r2SCAN+rVV10 predicts that CaHfSb$_{2}$ (space group R$\bar{3}$m, no. 166) has a mean Bader basin volume (Ca) of 14.6 Å³, a mean Bader basin volume (Hf) of 16.2 Å³ and a mean Bader basin volume (Sb) of 39.8 Å³. r2SCAN+rVV10 predicts that KLi$_{2}$AcBi$_{2}$ (space group P$\bar{3}$m1, no. 164) has a mean Bader basin volume (K) of 23.6 Å³, a mean Bader basin volume (Li) of 4.5 Å³, a mean Bader basin volume (Ac) of 29.6 Å³ and a mean Bader basin volume (Bi) of 62.7 Å³. r2SCAN predicts that CaAg$_{2}$GaAl (space group Imm2, no. 44) has a mean Bader basin volume (Ca) of 14.9 Å³, a mean Bader basin volume (Ag) of 25.0 Å³, a mean Bader basin volume (Ga) of 23.8 Å³ and a mean Bader basin volume (Al) of 14.9 Å³. r2SCAN gives ordered Cs$_{1.5}$Na$_{0.5}$CO$_{3}$ (space group P$\bar{3}$m1, no. 164) a mean Bader basin volume (Cs) of 33.9 Å³, a mean Bader basin volume (Na) of 9.8 Å³, a mean Bader basin volume (C) of 3.4 Å³ and a mean Bader basin volume (O) of 17.2 Å³.